* amorphous oxide of In and Ga in the atomic ratio 1:1, O atom (of a hydroxyl; neighbours In at 2.07 Å (which has 4 O), In at 2.18 Å (5 O); H at 0.981 Å; 0.98 Å from the defect) at interstitial H (charge +1; as a hydroxyl; nearest metals In at 2.6 Å, In at 2.7 Å, Ga at 2.8 Å, In at 2.8 Å and Ga at 2.9 Å): LAK with a full core hole on r2SCAN geometries (remark: such values missed their lab check; a learned potential made the glass) O K-edge absorption onset shift relative to the same atom without the defect 2.72 eV, O K-edge NEXAFS centroid shift referenced to the same atom without the defect 1.19 eV
* α-cristobalite SiO2 (101) with silanol number αOH = 4.9 nm⁻² (single silanols), surface O atom (bonded to H and Si; donating an H bond to O; 0.3 Å below the surface's top heavy atom; one of 8 alike): r2SCAN on r2SCAN+rVV10 geometries O Bader charge (ground state) -1.46 e, atoms-in-molecules (AIM) charge on O with the core vacancy present and its charge counted -0.85 e, spread of initial-state O 1s binding-energy shifts over like sites (maximum minus minimum) 0.15 eV
* amorphous InGaZnO4, In atom (with a share of the trapped electrons; neighbours O at 2.11, 2.26, 2.26 and 2.30 Å; nearest metal Zn at 2.55 Å; 1.87 Å from the defect) at an O vacancy holding one H (charge -1; as H on metal; the missing O was bonded to 3 In and 1 Zn; nearest metals Zn at 1.6 Å, In at 1.9 Å, In at 2.4 Å, In at 2.4 Å and Ga at 3.5 Å): HSE06 on r2SCAN geometries (remark: such values missed their lab check, which had only other elements; a learned potential made the glass; metals trap two of the electrons, and in HSE06 such forms are almost never as stable as charge +1) nuclear quadrupole interaction constant C_Q(¹¹⁵In) -369 MHz, quadrupole asymmetry parameter η 0.22
* the reaction SiCl2F2* → SiClF2* + Cl* on Si-terminated MnP-type RhSi(011) (axes b < a < c): rev-vdW-DF2 (remark: not checked against measurements) energy change of the surface reaction, each species adsorbed on its own -1.33 eV
* cleavage of the B–O bond by aqueous OH⁻ in the B(OH)2-OB(OH)2 cluster model of B2O3, 3 further explicit waters, etchant at 1 mol/L, associative path: ωB97M-V/SMD//B3LYP-D4 (remark: this method missed its lab check) free energy of the pre-reaction complex with respect to the isolated reactants at 25 °C -13.4 kJ/mol, Gibbs free energy difference ΔG at 25 °C of transition state 1 (B-O formation accompanied by H transfer) with respect to the sum of the isolated reactants 24.2 kJ/mol, G_rel of the intermediate (adduct, 25 °C, separated reactants as reference) -25.8 kJ/mol, ΔG‡(TS2) with respect to the separated reactants for B–O bond scission at 25 °C 17.7 kJ/mol, G(product complex) − G(separated reactants) at 25 °C -22.5 kJ/mol
* amorphous In-Ga-Zn oxide (In:Ga:Zn = 3:1:2), Zn atom (bonded to 4 O; 3.31 Å from the defect) at an O vacancy holding one H (charge -1; as H on metal; the missing O was bonded to 3 In; nearest metals In at 1.5 Å, In at 2.2 Å, Ga at 2.5 Å, In at 2.7 Å and In at 3.5 Å): DFT-r2SCAN (remark: such values missed their lab check; a learned potential made the glass; it may ionize in a larger cell; metals trap two of the electrons, and in HSE06 such forms are almost never as stable as charge +1; includes a lasting rearrangement of the glass) C_Q(⁶⁷Zn) -27.7 MHz, quadrupole asymmetry parameter η 0.28
* single gas-phase pair of neutral Sc and Ba atoms, lowest electronic state found, spin-unrestricted: scalar-relativistic r2SCAN ⟨S**2⟩ at r = 2 Å 3.78, ⟨S**2⟩ at r = 2.2 Å 3.83, ⟨S**2⟩ at r = 2.4 Å 3.80, ⟨S**2⟩ at r = 2.6 Å 3.91
* w-AlN with 50% Sc on the cation sublattice, ordered as complete columns parallel to c, stress-free, Al24Sc24N48 cell, single domain: DFT-r2SCAN piezoelectric stress constant e31 -0.83 C/m2, piezoelectric stress constant e15 -0.16 C/m2, effective thin-film piezoelectric coefficient e31,f -3.94 C/m2